{"compound": "Nd4Mg3Co2", "space_group": "P2/m", "system": "compare: elements", "method": "LDA", "remark": "4f moments left out", "largest magnetic moment on any atom from DFT-LDA [Bohr magnetons]": 0.00}